r2SCAN, of the electrons alone, at long wavelengths run on tetragonal HgLi2GeO4 in No. 121 finished: optical birefringence = 0.159, refractive index = 2.000
r2SCAN, of the electrons alone, at long wavelengths run on tetragonal ScBiO4 in No. 109 finished: optical birefringence = 0.072, refractive index = 2.359
HSE06, of the electrons alone, at long wavelengths run on wolframite-type ScNbO4 in P2/c finished: optical birefringence = 0.114, refractive index = 2.139
r2SCAN, of the electrons alone, at long wavelengths run on cubic GeSb12O20 in No. 197 finished: optical birefringence = 0.000, refractive index = 2.384
B3LYP, of the electrons alone, at long wavelengths run on trigonal Ti2PbO6 in No. 162 finished: optical birefringence = 0.144, refractive index = 2.477
HSE06, on the structure from r2SCAN+U, of the electrons alone, at long wavelengths run on Fe3Al2Si3O12 in Ia-3d finished: optical birefringence = 0.000, refractive index = 1.819 [measured: refractive index 1.83 (almandine garnet, at 589 nm, cubic)]
r2SCAN, of the electrons alone, at long wavelengths run on tetragonal ordered Ba1.5Sr0.5LuBiO6 in No. 115 finished: optical birefringence = 0.000, refractive index = 2.118
r2SCAN, of the electrons alone, at long wavelengths run on CuZn2GaS4 in I-4 finished: optical birefringence = 0.030, refractive index = 2.502